First-principles data

| compound | space group | case | method | remark | result |
|---|---|---|---|---|---|
| ordered Sc0.8In0.2N | R-3m, rhombohedral | - | GGA-PBEsol | - | compression modulus 207 GPa |
| SnSi5C6 | P3m1, trigonal | B-on-C substitution (site 1 of 6), on 1 of 18 sublattice sites | GGA-PBE | - | lattice constant a 3.189 Å; c-axis lattice parameter 15.78 Å; average distance from the dopant site to its 4 nearest neighbors 1.971 Å; ΔV/V (per-atom volumes) 1.056 % |
| β-diantimony tetroxide | C2/c, monoclinic | Ge-on-Sb substitution (4-fold site), on 1 of 12 sublattice sites | PBE0 | - | calculated energy separation between the highest filled and lowest empty states 2.721 eV; total spin moment ms of the cell 1 Bohr magnetons; largest atomic spin magnetic moment 0.141 Bohr magnetons |
| HgZnSe2 | P3m1 | (11-20) surface, 4.1 Å film | GGA-PBE | - | ionization potential 5.8 eV |
| Pd5CaSe | P4/mmm, tetragonal | In-on-Ca substitution, on 1 of 4 sublattice sites | GGA-PBEsol | - | lattice constant a 4.043 Å; c-axis lattice parameter 7.045 Å; average distance from the dopant site to its 12 nearest neighbors 2.834 Å; ΔV/V (per-atom volumes) -0.801 % |
| BiSb3Se6 | Cm, monoclinic | neutral Bi on the Se site (site 6 of 6), pure-element reservoirs, 30-atom supercell | DFT-LDA | doubtful: it includes the strain energy of another functional's geometry | defect formation enthalpy ΔHf 1.7 eV |
| ordered Zr0.25Ti0.75O2 | C222, orthorhombic | neutral Ti-site vacancy (site 2 of 2), supercell of 36 atoms | GGA-PBEsol | - | total spin moment ms of the cell 4 Bohr magnetons |
| HfSeTe | P3m1, trigonal | two-dimensional (2D) nanosheet, thickness of 2 layers | r2SCAN meta-GGA | - | near-Fermi-level density of states (DOS, window half-width ≈ 0.2 eV) 0.143 states/eV per atom |
| SrCaPCl | P4/mmm, tetragonal | - | GGA-PBE | doubtful: the gap is so narrow that the bands may be inverted | electron band mass 0.16 m_0 |
| InAlO3 | Cm | - | MACE-MPA-0+D3(BJ) (machine-learned potential) | - | compression modulus 166 GPa |
| ordered InTe0.5Se0.5 | R3m, rhombohedral | - | PBE+D3 | doubtful | C44 8.00 GPa; Poisson's ratio (Voigt–Reuss–Hill average) 0.289 |
| Sn2Ge3Si7 | Cm | - | GGA-PBE | - | heat of formation 0.1 eV/atom |